{"formula": "reaction Ti(N(CH3)2)3(Cp)* → Ti(N(CH3)2)2(Cp)* + N(CH3)2* on Si-terminated C54-TiSi2(111) precovered with 8.8 Cl per nm²", "case": "1.82 nm² cell", "xc": "rev-vdW-DF2", "remark": "this method missed its lab check on clean surfaces' barriers; the surface itself rearranges; counts from the reactant's rearranged layer; the top may be too high, as its layer is in a higher form than the reactant's; may include a further rebuilding of the surface; it binds differently on the clean surface", "change in transition-state energy from the clean surface, with both energies relative to the gas [eV]": 0.65}
{"formula": "silicon", "sg": "Fd-3m, No. 227", "case": "substitutional Ir on the Si site at the 90° Shockley partial dislocation, Burgers vector 1/6⟨112⟩, line along ⟨110⟩, glide plane (111), core structure: glide set, with the double-period reconstruction, one defect per 15.4 Å of line", "xc": "HSE06 on r2SCAN geometries", "remark": "the same calculation in r2SCAN missed its lab check", "binding energy to the dislocation (positive = attractive) for a mid-gap Fermi level, charge state -1 at the core and +1 in the bulk [eV]": 0.91, "segregation energy to the dislocation for charge state +1, sign chosen so that positive means attraction [eV]": 0.16, "segregation energy to the dislocation for charge state 0, sign chosen so that positive means attraction [eV]": 0.62, "segregation energy to the dislocation for charge state -1, sign chosen so that positive means attraction [eV]": 1.29}
{"formula": "amorphous InZnO_x (In/Zn = 1/2)", "case": "O atom (bonded to 1 In and 3 Zn; 2.53 Å from the defect) at interstitial H (charge -1; as H on metal; nearest metals Zn at 1.6 Å, Zn at 1.8 Å, Zn at 2.5 Å, In at 2.9 Å and Zn at 3.3 Å)", "xc": "LAK on r2SCAN geometries", "remark": "such values missed their lab check; a learned potential made the glass; usually not the lowest form at this charge", "oxygen-17 quadrupolar coupling C_Q [MHz]": -1.74}
{"formula": "tetragonal (P42/nmc) Hf0.5Zr0.5O2 with Sc on 9.38% of the cation sites and V on 9.38% of the cation sites", "case": "stress-free, one quasi-random Hf13Zr13Sc3V3O64 cell", "xc": "r2SCAN+rVV10", "remark": "this method missed its lab check; the tetragonal cell is distorted, and is tetragonal only on average", "⟨ε^S⟩, static relative permittivity": 38.3, "smallest eigenvalue of the static ε_r tensor at zero strain change": 20.8, "intermediate principal static dielectric constant at constant strain": 43.6, "greatest principal value of the static relative permittivity tensor at zero strain change": 50.6}
{"formula": "gas-phase protolysis Sc(Me-amd)Cp2 + HI → Sc(Me-amd)CpI + CpH", "case": "Me-amd: N,N'-dimethylacetamidinate", "xc": "r2SCAN-D4//ωB97X-D3(BJ)", "remark": "the same calculation in ωB97M-V missed its lab check on activation energies", "ΔH‡(298 K) relative to separated reactants on the singlet surface [kJ mol⁻¹]": 14.1}
{"formula": "a shorted capacitor of polar (Pca21) ZrO2 (111) between Ru(0001) electrodes", "case": "6 cation planes thick, hcp Ru strained to fit the film, abrupt single-domain model, polarization counted from cubic fluorite, with 1/2 N added for each outermost cation at its top interface, at the bottom electrode", "xc": "r2SCAN+rVV10", "remark": "this method missed its lab check; includes any change in the interface's bonding", "electron barrier change ΔΦ_n upon polarization switching (away from the electrode minus toward it) [eV]": -0.19, "effective screening length λ_eff [Å]": -0.024}
{"formula": "alpha-aluminum oxide", "case": "Al-site Sn (Sn_{Al}), net spin 1 μB at charge 0 and 0 μB at charge -1", "xc": "HISS", "remark": "one charge is never the lowest (negative U); this method missed its lab check", "trap level E_t − E_v (-/0) [eV]": 6.47, "trap depth E_c − E_t (-/0) [eV]": 2.98}
{"formula": "bare p(2×2) buckled-dimer (100) surface of germanium modified by adding 3.1 oxygen atoms per square nanometer", "case": "recoil ejection of O from the surface, kick along the outward normal to the O atom, which has 2 O-Ge bonds to the surface and lies 0.13 Å below the highest atom, 1.28 nm² cell at 0 K", "xc": "HSE06 on r2SCAN geometries", "remark": "the same calculation in r2SCAN missed its lab check on differences between elements' cohesive energies", "energy to remove a neutral O atom to infinity without relaxation [eV]": 6.66}
{"formula": "clean (0001) surface of cobalt", "case": "Cl atom (in Cl3Si; bonded to Si) of the adsorbed product of the step SiCl4 → SiCl3* + Cl*, coverage 1.19 per nm²", "xc": "r2SCAN+rVV10", "remark": "the product may have lower forms", "internuclear distance of the chlorine-silicon bond [Å]": 2.06, "height above the topmost non-hydrogen atom of the adsorbate-free surface [Å]": 3.6}
{"formula": "C on O's site with added H near the interface of amorphous SiO2 on β-Ga2O3(-201)", "case": "3.2 Å into the β-Ga2O3 from interface 1", "xc": "HISS", "remark": "one site in one model; includes a wider rearrangement of the stack; an unsure charge correction; the passivant doesn't stay bonded at the defect; its depth differs with its charge; not checked against measurements", "passivation reaction energy (negative if exothermic) exchanging atoms with H2 molecules (Fermi level at mid-gap of β-Ga2O3) [eV]": -3.53}
{"formula": "In on Al's site near the interface of amorphous Al2O3 on amorphous In3GaZn2O8", "case": "0.4 Å into the amorphous In3GaZn2O8 from interface 1, at a site bonded to 5 O", "xc": "TASK", "remark": "one site in one model; shallow levels aren't counted", "stable charge state across the a-In₃GaZn₂O₈ band gap [e]": 0.00}
{"formula": "amorphous Ga₂O₃ (a-Ga₂O₃)", "case": "Ga atom (bonded to 4 O; 3.07 Å from the defect) at an O vacancy (charge 0; the missing O was bonded to 3 Ga; nearest metals Ga at 1.7 Å, Ga at 1.7 Å, Ga at 2.1 Å, Ga at 3.1 Å and Ga at 3.2 Å)", "xc": "HSE06 on r2SCAN geometries", "remark": "such values missed their lab check; a learned potential made the glass; the sign means little, as η is near 1", "C_Q (e²qQ/h) of ⁷¹Ga [MHz]": 21.8}
{"formula": "dissociation of adsorbed SiH₂I₂ into SiHI₂* and H* on the Ni/Si-terminated (111) surface of NiSi at an EtCp precoverage of 1.9 nm⁻²", "case": "1.54 nm² cell", "xc": "harmonic transition-state theory on rev-vdW-DF2", "remark": "this method missed its lab check on clean surfaces' barriers; the saddle has no imaginary mode on a rigid slab", "log10(k_f/s⁻¹) at 200 °C": 12.1, "log10(k_f/s⁻¹) at 300 °C": 12.1, "log10(k_f/s⁻¹) at 400 °C": 12.1, "log10 of the backward rate constant in site⁻¹ s⁻¹ at 300 °C and unit coverages": 2.8, "base-10 logarithm of the reaction probability per incident gas molecule at 300 °C, if not blocked by the layer": 0.0}
{"formula": "bare GaAs(110)", "case": "C atom (bonded to 3 H and C) of intact adsorbed Pt(MeCp)Me3, coverage 0.74 per nm²", "xc": "r2SCAN on r2SCAN+rVV10 geometries", "remark": "partly dissociated, with a bond stretched by over 18%", "C Bader charge (ground state) [e]": -0.02, "q_Bader(C) with the core hole (hole charge included) [e]": -1.15, "Bader electrons gained by the adsorbate upon core-hole creation (overestimates the charge transfer)": 0.17}
{"formula": "interstitial H in amorphous In-W oxide (In:W = 5:1)", "case": "165-atom sample no. 2, Fermi level at the conduction band minimum, against ½H2", "xc": "DFT-r2SCAN", "remark": "a learned potential made the glass; not checked against measurements; includes a lasting rearrangement of the glass", "lowest formation energy over all sites for a hydroxyl next to two trapped electrons at charge -1 [eV]": -0.17}
{"formula": "α-cristobalite SiO₂(101) slab bearing 4.9 single silanols (≡Si-OH) per square nanometer of surface", "case": "band of the O-H stretch of OH bonded to Hf and Si (one mode per cell) at the reacting site before the step O-HfCl(OH)2* + H2O → O-Hf(OH)3* + HCl (earlier: HfCl4 binds at O-H and loses Cl as HCl, then H2O replaces the grafted group's Cl with OH, releasing HCl (twice)), 1.6 nm² cell", "xc": "rev-vdW-DF2", "remark": "such values missed their lab check in r2SCAN+rVV10", "harm. freq. [cm-1]": 3564}
{"formula": "O_i near the Al₂O₃/GaN(0001) interface", "case": "2.9 Å into the amorphous Al2O3 from interface 2, the N face, (000-1), of GaN against Al2O3, bonded to 2 Al + 1 O at charge 0, bonded to 4 Al at charge -2", "xc": "TASK", "remark": "one site in one model; its depth differs with its charge; the same calculation in HSE06 missed its lab check", "ε(0/-2) − E_VBM, GaN [eV]": 0.09}
{"formula": "isolated Cr adatom at the A step of stepped Ru(0001) (square microfacet)", "xc": "transition-state theory on RPBE with PBEsol's prefactor", "remark": "the same calculation in r2SCAN+rVV10 missed its lab check on barriers; functionals disagree on its spin", "Γ_hop per path for step descent at 25 °C [s⁻¹]": 710000, "Γ_hop per path for step descent at 100 °C [s⁻¹]": 1.9e+07, "Γ_hop per path for step descent at 250 °C [s⁻¹]": 8.4e+08, "Γ_hop per path for step descent at 400 °C [s⁻¹]": 6.8e+09}
{"formula": "zircon-type hafnium orthosilicate", "case": "F–B complex (F_{O}–B_{Si}), charge 0, atom: F with 2 Hf at 2.08 to 2.21 Å, 1 B at 2.25 Å and 2 O at 2.39 to 2.45 Å, part of the defect", "xc": "r2SCAN ΔSCF", "remark": "such values missed their lab check, which had only other elements", "F 1s binding energy minus that of fluorine substituting for oxygen in charge state +1 [eV]": -3.04, "initial-state F 1s binding-energy shift with respect to the F_O defect with charge +1 [eV]": -2.65, "final-state screening term in ΔE_B(F 1s) relative to F_O(q = +1) [eV]": -0.39}
{"formula": "bulk BP (F-43m) in which Sn substitutes for 6.25% of the B (N_Sn = 2.7×10²¹ cm⁻³)", "case": "periodic array of neutral dopants, at the undoped r2SCAN lattice, no spin-orbit coupling", "xc": "DFT-r2SCAN", "remark": "not checked against measurements", "Fermi level relative to the conduction band minimum of the undoped host at the same electron concentration with a jellium background [eV]": 0.469}
{"formula": "aluminum arsenide", "case": "H–vacancy complex (Hᵢ–V_{Al}), charge -2", "xc": "DFT-r2SCAN", "net Bader charge of one arsenic atom located 2.1 Å from the centre of the defect [e]": -1.23, "As Bader charge averaged over 3 atoms located 2.5 Å from the center of the defect [e]": -1.81, "Al Bader charge averaged over 3 atoms located 3.6 Å from the center of the defect [e]": 1.99, "Al Bader charge averaged over 6 atoms located 4.0 Å from the center of the defect [e]": 1.97, "Al Bader charge averaged over 3 atoms located 4.4 Å from the center of the defect [e]": 1.97}
{"formula": "gaseous SiH2(OEt)2", "case": "name: diethoxysilane", "xc": "binary-encounter-Bethe (BEB) theory on G0W0 levels//ωB97X-D3(BJ)", "remark": "not checked against measurements", "electron energy E_max at peak ionization cross section [eV]": 78}
{"formula": "surface reaction NH* + O* → OH* + N* on the Al-terminated NiAl(100) surface", "xc": "r2SCAN+rVV10//rev-vdW-DF2", "remark": "not checked against measurements", "reaction energy relative to isolated adsorbed species, without coadsorbate interactions [eV]": 0.00}
{"formula": "NbHF₄ + AlH₃ → NbH₂F₃ + AlH₂F (gas-phase ligand exchange)", "xc": "ωB97X-D3(BJ)", "newly formed Nb–H bond distance in product 1 [Å]": 1.73, "Nb–H Mayer bond order in the first product (new bond)": 0.98, "Hirshfeld charge q(Nb) in the first product [e]": 0.95, "Al-F bond length in the second product (bond formed by the reaction) [Å]": 1.66, "Mayer bond order between the newly bonded Al and F atoms in the second product": 1.08, "Hirshfeld charge at the Al center of the second product [e]": 0.61}
{"formula": "AlH(CH₃) adsorbed on Al-terminated RuAl(100) precovered with 2.5 ethylcyclopentadienyl (EtCp) per nm²", "case": "1.61 nm² cell", "xc": "rev-vdW-DF2", "remark": "this method missed its lab check on clean surfaces; the layer rearranges into a higher form than its reference, and a lower one may exist; the search may have missed a lower arrangement of the layer", "energy of formation from Al(s) and CH₄(g) [eV]": 0.36}
{"formula": "wurtzite AlN", "sg": "P63mc", "case": "Ti on Al's site next to interstitial H, charge +1, spin 1/2, about Cs symmetry, nucleus: N with 1 H at 1.03 Å, 3 Al at 1.96 to 1.98 Å and 1 Ti at 2.14 Å, 2.14 Å from the atom with the most spin", "xc": "r2SCAN on HSE06 geometries", "remark": "this charge is never the stable one", "¹⁴N quadrupole coupling constant e²qQ/h [MHz]": 2.42, "site spin magnetisation (Voronoi-cell integration) [electrons]": 0.033}
{"formula": "amorphous InGaO_x (In/Ga = 1/5)", "case": "O atom (bonded to 1 In and 2 Ga at 1.84 to 2.20 Å), defect-free, quenched sample 5", "xc": "r2SCAN with semicore states", "remark": "such values missed their lab check; a learned potential made the glass", "oxygen-17 quadrupolar coupling C_Q [MHz]": 6.32}
{"formula": "V_O+H complex in a-InSiO with In:Si = 5:1", "case": "11 sampled sites that can trap electrons, Fermi level at the conduction band minimum", "xc": "DFT-r2SCAN", "remark": "a learned potential made the glass; not checked against measurements", "proportion of sites with equilibrium charge state +1 [%]": 100}
{"formula": "otherwise bare InN(11-20)", "case": "reaction NH3(g) + C2H5* → NH2* + C2H6(g) (exchange with a surface group; the molecule's H atom bonds to the surface group's C atom, and the rest of the molecule stays on the surface) at a surface In atom, a neighbouring N bears H, 1.40 nm² cell", "xc": "RPBE//r2SCAN+rVV10", "remark": "not checked against measurements", "E_ads before reaction (negative = bound) [eV]": -0.98, "energy of the separated products relative to the separated reactants [eV]": 0.01, "reaction energy ΔE, separated reactants → separated products, at the most favorable site found [eV]": -0.45, "ΔE_rxn from the separated reactants to the adsorbed products, prior to desorption [eV]": 0.20, "E_des (product) [eV]": -0.19}
{"formula": "aluminum", "sg": "Fm-3m, No. 225", "case": "Ga solute substituting for Al at the 60° dislocation with Burgers vector 1/2⟨110⟩, Burgers vector 1/2⟨110⟩, line along ⟨110⟩, glide plane (111), one defect per 8.5 Å of line", "xc": "RPBE on PBEsol geometries", "remark": "the same calculation in r2SCAN missed its lab check", "defect–dislocation binding energy, positive for attraction [eV]": 0.11}
{"formula": "gaseous Ga(NH2)(NHtBu)2", "case": "name: amidobis(tert-butylamido)gallium", "xc": "G0W0@ωB97X-D3(BJ)//ωB97X-D3(BJ)", "remark": "not checked against measurements", "binding energy of occupied level 20, counted from the highest, with levels of like energy grouped [eV]": 23.6, "binding energy of occupied level 21, counted from the highest, with levels of like energy grouped [eV]": 25.1, "binding energy of occupied level 22, counted from the highest, with levels of like energy grouped [eV]": 25.4, "binding energy of occupied level 23, counted from the highest, with levels of like energy grouped [eV]": 25.4, "binding energy of occupied level 24, counted from the highest, with levels of like energy grouped [eV]": 26.3, "binding energy of occupied level 25, counted from the highest, with levels of like energy grouped [eV]": 27.0}
{"formula": "bare Cu₂O (111) substrate", "case": "Al atom (in CH3AlCl; bonded to C and Cl, and to 2 O of the surface) of reacted AlMe2Cl (split into CH3AlCl (on Cu and O) and CH3O (with O from the slab, with no bond to the surface)), coverage 0.81 per nm²", "xc": "HSE06 ΔSCF on r2SCAN+rVV10 geometries", "remark": "not checked against measurements; another termination may be more stable; the surface is metastable, as it has a lower form; other products may be lower", "Al 2p3/2 core-level shift with respect to Al bound to 2 C and Cl in gaseous dimethylaluminum chloride [eV]": -1.02}